First-principles data

Within r2SCAN+rVV10, cubic Au(111) on top of tetragonal ZnAl2Se4(001) is found to have a shortest nearest-neighbour distance across the interface of 2.44 angstrom and an interface dipole Δ of -0.732 eV. Within DD-RSH-CAM with spin-orbit coupling, Y2BiInTa2O12 [P2/c] is found to have a calculated bandgap energy of 3.66 eV. cubic BaF2(111) on top of orthorhombic MgB7(001), coincidence cell 2 was studied in r2SCAN+rVV10, where its work per unit area to separate the interface into two free surfaces equals 1.11 J/m^2, its shortest nearest-neighbour distance across the interface equals 1.47 angstrom and its interface dipole Δ equals -2.11 eV. the hexagonal BN(0001)/tetragonal Bi2O2Se(112) heterojunction was studied in r2SCAN+rVV10 with HSE06 band edges, where its hole barrier from BN into Bi2O2Se equals -1.42 eV and its electron barrier from Bi2O2Se into BN equals 3.15 eV. The (110) facet of tetragonal Hf4Ga2N [P4/mmm, No. 123] was studied in r²SCAN, where its surface energy equals 1.59 J/m^2. Within r2SCAN+rVV10 with HSE06 band edges, Fm-3m SrF2(110) on P63/mmc YSF(10-10), fit 2 is found to have a hole barrier from SrF2 into YSF of -2.80 eV and an electron barrier from YSF into SrF2 of 2.74 eV. The (100) facet of tetragonal BeGa2SnP4 [I-4, No. 82] was studied in r²SCAN, where its surface energy equals 1.08 J/m^2. Within r²SCAN, rhombohedral In3SnO6 [R-3, No. 148] is found to have a B_0 of 152 GPa.